Computed values

Formula	Case	Functional	Al–N bond length in the adsorbate [Å]	Longest intra-adsorbate C-N bond length [Å]	Al–H bond length in the adsorbate [Å]
AlH(dmap) adsorbed on Al/Ni-terminated NiAl(110)	dmap: 1-dimethylamino-2-propoxide	rev-vdW-DF2	2.14	1.49	1.61